## RaNiO2 (space group Cmcm)
r2SCAN+U results
mean atomic volume: 16.7 A^3/atom

## Hf$_5$Ru$_4$In (space group No. 123)
r2SCAN meta-GGA results
mean atomic volume: 17.9 A^3/atom

## Y$_3$Ni$_2$Sn$_7$ (space group No. 65)
r2SCAN meta-GGA results
mean atomic volume: 23.1 A^3/atom

## Ti$_3$Au$_4$Al (space group No. 139)
r2SCAN meta-GGA results
mean atomic volume: 16.8 A^3/atom

## Y$_2$Pt$_4$Al$_3$Ge (space group No. 115)
r2SCAN meta-GGA results
mean atomic volume: 18.1 A^3/atom

## Sr8Cr3RuO16 (space group I422)
r2SCAN+U results
mean atomic volume: 13.2 A^3/atom

## Na$_3$Ni$_2$OsO$_6$ (space group No. 12)
r2SCAN+U results
mean atomic volume: 10.6 A^3/atom

## Sr$_2$Zn$_2$In (space group No. 15)
r2SCAN meta-GGA results
mean atomic volume: 27.6 A^3/atom

## Ca$_2$Ni$_3$AgAs$_4$ (space group No. 115)
r2SCAN meta-GGA results
mean atomic volume: 17.3 A^3/atom

## Na2CaCeTe4 (space group P2/m)
r2SCAN+rVV10 results
mean atomic volume: 32.0 A^3/atom

## BaAuZn2Ga (space group I4mm)
r2SCAN meta-GGA results
mean atomic volume: 22.2 A^3/atom

## FrZn2Br5 (space group P21/m)
r2SCAN+rVV10 results
mean atomic volume: 32.7 A^3/atom